{"compound": "tetragonal TaGa3", "space_group": "I4/mmm", "method": "DFT (PBEsol)", "remark": "doubtful", "ħω_p,ab [eV]": 2.721}
{"compound": "fcc Ca", "space_group": "Fm-3m", "system": "+2% (111) biaxial strain, out-of-plane dimension fixed", "method": "AM05", "remark": "doubtful", "ħω_p,ab [eV]": 4.168}
{"compound": "beta-LiAl", "system": "uniaxial ε_[111] = +3%, ε_⊥ = 0", "method": "DFT (PBEsol)", "remark": "doubtful", "ħω_p,ab [eV]": 2.890}
{"compound": "AlB2-type TiB2", "system": "+1% isotropic strain within the (0001) plane", "method": "r2SCAN meta-GGA", "remark": "doubtful", "ħω_p,ab [eV]": 3.656}
{"compound": "hR3-CaSi2", "system": "at 2 gigapascals", "method": "DFT (PBEsol)", "remark": "doubtful", "ħω_p,ab [eV]": 2.188}
{"compound": "tetragonal NiRuCu2", "space_group": "I4/mmm", "method": "DFT (PBEsol)", "ħω_p,ab [eV]": 3.650, "Drude ħω_p (c-axis component) [eV]": 3.041, "ρ_0λ averaged over transport directions [10⁻¹⁶ Ω m²]": 11.65, "ρλ figure of merit for basal-plane transport [10⁻¹⁶ Ω m²]": 10.48, "product of resistivity and electron mean free path along the c direction [10⁻¹⁶ Ω m²]": 15.01, "ν_H": 0.359}
{"compound": "trigonal CaAl2Si2", "space_group": "P-3m1", "method": "DFT (PBEsol)", "remark": "doubtful", "ħω_p,ab [eV]": 2.589}
{"compound": "CoTe", "space_group": "P63/mmc", "method": "DFT (PBEsol)", "ħω_p,ab [eV]": 4.768, "ρ_0λ averaged over transport directions [10⁻¹⁶ Ω m²]": 9.796, "ρλ figure of merit for basal-plane transport [10⁻¹⁶ Ω m²]": 10.20, "product of resistivity and electron mean free path along the c direction [10⁻¹⁶ Ω m²]": 9.085}
{"compound": "tetragonal TiTaCu2", "space_group": "P4/mmm", "method": "DFT (PBEsol)", "ħω_p,ab [eV]": 3.971, "Drude ħω_p (c-axis component) [eV]": 3.748, "ρ_0λ averaged over transport directions [10⁻¹⁶ Ω m²]": 10.77, "ρλ figure of merit for basal-plane transport [10⁻¹⁶ Ω m²]": 9.862, "product of resistivity and electron mean free path along the c direction [10⁻¹⁶ Ω m²]": 13.20, "ν_H": 0.401}